DFT results

SiN* + * → N* + Si* on Ru(10-15), with * a surface site | harmonic transition-state theory on optB88-vdW//rev-vdW-DF2 (remark: the same calculation in rev-vdW-DF2 missed its lab check on barriers) | log10 of the forward rate coefficient in s⁻¹ at 200 °C 4.9 | log10 of the forward rate coefficient in s⁻¹ at 300 °C 6.3 | log10 of the forward rate coefficient in s⁻¹ at 400 °C 7.3 | lg(k_rev/s⁻¹) at 300 °C, site-normalised, unit coverages 0.8
the reaction Zn(C2H5)* + MoOF4* → Zn(C2H5)F* + MoOF3* on Mo(110) | harmonic transition-state theory on optB88-vdW//rev-vdW-DF2 (remark: the same calculation in rev-vdW-DF2 missed its lab check on barriers; only an estimate, as no saddle converged) | log10 of the forward reaction rate per site in s⁻¹ at unit coverages and 200 °C 3.1 | log10 of the forward reaction rate per site in s⁻¹ at unit coverages and 300 °C 4.9 | log10 of the forward reaction rate per site in s⁻¹ at unit coverages and 400 °C 6.2 | lg(k_rev/s⁻¹) at 300 °C, site-normalised, unit coverages 4.1
reaction of adsorbed cyclo[CH2CH2CHCHCH2CHCHCH] with adsorbed O to adsorbed cyclo[CCH2CH2CHCHCH2CHCH] and OH on Rh(211) | harmonic transition-state theory on r²SCAN+rVV10//rev-vdW-DF2 (remark: the same calculation in rev-vdW-DF2 missed its lab check on barriers; the slab's lower magnetic state isn't used) | log10 of the forward reaction rate per site in s⁻¹ at unit coverages and 200 °C 2.2 | log10 of the forward reaction rate per site in s⁻¹ at unit coverages and 300 °C 4.1 | log10 of the forward reaction rate per site in s⁻¹ at unit coverages and 400 °C 5.4 | lg(k_rev/s⁻¹) at 300 °C, site-normalised, unit coverages -0.3
decomposition of the SiN adsorbate to N and Si adatoms on silicon-terminated tetragonal WSi2(112) | harmonic transition-state theory on optB88-vdW//rev-vdW-DF2 (remark: the same calculation in rev-vdW-DF2 missed its lab check on barriers; the surface itself rearranges; the saddle has no imaginary mode on a rigid slab) | log10 of the forward rate coefficient in s⁻¹ at 200 °C 6.8 | log10 of the forward rate coefficient in s⁻¹ at 300 °C 7.9 | log10 of the forward rate coefficient in s⁻¹ at 400 °C 8.6
conversion of adsorbed MoF6 and adsorbed SiI3 into adsorbed MoF5 and adsorbed SiFI3 on Si-terminated Mo3Si(110) | harmonic transition-state theory on rev-vdW-DF2 (remark: this method missed its lab check on barriers; further bonds break past the saddle) | log10 of the forward reaction rate per site in s⁻¹ at unit coverages and 200 °C -2.8 | log10 of the forward reaction rate per site in s⁻¹ at unit coverages and 300 °C -0.3 | log10 of the forward reaction rate per site in s⁻¹ at unit coverages and 400 °C 1.5 | lg(k_rev/s⁻¹) at 300 °C, site-normalised, unit coverages -9.6
the reaction MoO2(HBr)(NH2)Br* → MoO2(NH2)Br* + HBr* on Mo/N-terminated β-Mo2N(001) | harmonic transition-state theory on rev-vdW-DF2 (remark: this method missed its lab check on barriers; the barrier may be far too high, as the path may not begin at the reactant's lowest pose; no saddle, as the path falls straight to the products) | log10 of the forward rate coefficient in s⁻¹ at 200 °C -17.6 | log10 of the forward rate coefficient in s⁻¹ at 300 °C -12.4 | log10 of the forward rate coefficient in s⁻¹ at 400 °C -8.8 | lg(k_rev/s⁻¹) at 300 °C, site-normalised, unit coverages -14.1
the reaction CH3N(CH2)CHC(CH2)O* → CH2N(CH2)CHC(CH2)O* + H* on Cu(111) | harmonic transition-state theory on optB88-vdW//rev-vdW-DF2 (remark: the same calculation in rev-vdW-DF2 missed its lab check on barriers) | log10 of the forward rate coefficient in s⁻¹ at 200 °C 2.4 | log10 of the forward rate coefficient in s⁻¹ at 300 °C 4.1 | log10 of the forward rate coefficient in s⁻¹ at 400 °C 5.4 | lg(k_rev/s⁻¹) at 300 °C, site-normalised, unit coverages 9.5
elementary step CH3CH* + * → CH3* + CH* on Si-terminated NiSi2(111) | harmonic transition-state theory on RPBE//rev-vdW-DF2 | log10 of the forward rate coefficient in s⁻¹ at 200 °C -7.7 | log10 of the forward rate coefficient in s⁻¹ at 300 °C -4.0 | log10 of the forward rate coefficient in s⁻¹ at 400 °C -1.4 | lg(k_rev/s⁻¹) at 300 °C, site-normalised, unit coverages -5.9
elementary step CH3CHCHC* + * → CH2CHCHC* + H* on W(110) | harmonic transition-state theory on optB88-vdW//rev-vdW-DF2 (remark: the same calculation in rev-vdW-DF2 missed its lab check on barriers) | log10 of the forward rate coefficient in s⁻¹ at 200 °C 8.1 | log10 of the forward rate coefficient in s⁻¹ at 300 °C 9.0 | log10 of the forward rate coefficient in s⁻¹ at 400 °C 9.6 | lg(k_rev/s⁻¹) at 300 °C, site-normalised, unit coverages 3.4
the reaction Zn(Me-amd)(C2H5)* → Zn(C2H5)* + Me-amd* on Ir(111), Me-amd: N,N'-dimethylacetamidinate | harmonic transition-state theory on RPBE//rev-vdW-DF2 (remark: no saddle was found on the path) | log10 of the forward rate coefficient in s⁻¹ at 200 °C 13.0 | log10 of the forward rate coefficient in s⁻¹ at 300 °C 13.1 | log10 of the forward rate coefficient in s⁻¹ at 400 °C 13.1 | lg(k_rev/s⁻¹) at 300 °C, site-normalised, unit coverages 1.1 | base-10 logarithm of the reactive sticking coefficient at 300 °C -4.1
reaction Si3H8* → SiH3SiH2* + SiH3* on Si-terminated C54-TiSi2(111) precovered with 10.3 Cl per nm², 1.36 nm² cell | harmonic transition-state theory on rev-vdW-DF2 (remark: this method missed its lab check on clean surfaces' barriers; the surface itself rearranges; the layer rearranges into a lower form than its reference; an adsorbed state may be short-lived; it may split as it lands; the layer has a lower arrangement that the search missed; the saddle has no imaginary mode on a rigid slab; counts from the reactant's rearranged layer; the top may be too high, as its layer is in a higher form than the reactant's; may include a further rebuilding of the surface) | log10 of the forward rate coefficient in s⁻¹ at 200 °C -13.6 | log10 of the forward rate coefficient in s⁻¹ at 300 °C -9.5 | log10 of the forward rate coefficient in s⁻¹ at 400 °C -6.5
reaction Ta(N(CH3)2)* → Ta(CH3NCH2)* + H* on Al-terminated Al3Ta(110) | harmonic transition-state theory on RPBE//rev-vdW-DF2 (remark: the barrier may be too low, as DFT didn't follow the whole path) | log10 of the forward rate coefficient in s⁻¹ at 200 °C 3.5 | log10 of the forward rate coefficient in s⁻¹ at 300 °C 4.9 | log10 of the forward rate coefficient in s⁻¹ at 400 °C 5.9 | lg(k_rev/s⁻¹) at 300 °C, site-normalised, unit coverages 11.4
elementary step SiF2CH3* + * → CH3* + SiF2* on Si-terminated TaSi2(10-12) | harmonic transition-state theory on rev-vdW-DF2 (remark: this method missed its lab check on barriers) | log10 of the forward rate coefficient in s⁻¹ at 200 °C 5.3 | log10 of the forward rate coefficient in s⁻¹ at 300 °C 6.5 | log10 of the forward rate coefficient in s⁻¹ at 400 °C 7.4 | lg(k_rev/s⁻¹) at 300 °C, site-normalised, unit coverages 7.6
cyclo[CH(SiI2)CHCHCHCH](ads) → Cp(ads) + SiI2(ads) on the mixed Ru/Si-terminated (110) surface of CsCl-structured RuSi | harmonic transition-state theory on optB88-vdW//rev-vdW-DF2 (remark: the same calculation in rev-vdW-DF2 missed its lab check on barriers) | log10 of the forward rate coefficient in s⁻¹ at 200 °C 5.7 | log10 of the forward rate coefficient in s⁻¹ at 300 °C 7.2 | log10 of the forward rate coefficient in s⁻¹ at 400 °C 8.2 | lg(k_rev/s⁻¹) at 300 °C, site-normalised, unit coverages 10.6
the reaction Ni(CH3NC(CH3)NCH2)* → Ni* + CH3NC(CH3)NCH2* on Al/Ni-terminated NiAl(110) | harmonic transition-state theory on RPBE//rev-vdW-DF2 | log10 of the forward rate coefficient in s⁻¹ at 200 °C 3.8 | log10 of the forward rate coefficient in s⁻¹ at 300 °C 5.4 | log10 of the forward rate coefficient in s⁻¹ at 400 °C 6.5 | lg(k_rev/s⁻¹) at 300 °C, site-normalised, unit coverages 8.1
reaction SiH2OCH(CH2N(CH3)2)(CH3)* → dmap* + SiH2* on Ni/Si-terminated NiSi(010) (axes b < a < c), dmap: 1-dimethylamino-2-propoxide | harmonic transition-state theory on RPBE//rev-vdW-DF2 | log10 of the forward rate coefficient in s⁻¹ at 200 °C 12.9 | log10 of the forward rate coefficient in s⁻¹ at 300 °C 12.9 | log10 of the forward rate coefficient in s⁻¹ at 400 °C 12.9 | lg(k_rev/s⁻¹) at 300 °C, site-normalised, unit coverages 5.1
the reaction Al(CH3)3Cl* → Al(CH3)2Cl* + CH3* on Al-terminated γ-TiAl(110) | harmonic transition-state theory on rev-vdW-DF2 (remark: this method missed its lab check on barriers) | log10 of the forward rate coefficient in s⁻¹ at 200 °C 9.0 | log10 of the forward rate coefficient in s⁻¹ at 300 °C 9.6 | log10 of the forward rate coefficient in s⁻¹ at 400 °C 10.0 | lg(k_rev/s⁻¹) at 300 °C, site-normalised, unit coverages 5.0
elementary step Ta(NH2)(HI)I2(ad) → Ta(NH2)I2(ad) + HI(ad) on ε-TaN(10-11) terminated by N atoms | harmonic transition-state theory on rev-vdW-DF2 (remark: this method missed its lab check on barriers; the saddle is mainly another motion than the bond's breaking; further bonds break past the saddle) | log10 of the forward rate coefficient in s⁻¹ at 200 °C 12.2 | log10 of the forward rate coefficient in s⁻¹ at 300 °C 12.3 | log10 of the forward rate coefficient in s⁻¹ at 400 °C 12.4 | lg(k_rev/s⁻¹) at 300 °C, site-normalised, unit coverages 6.6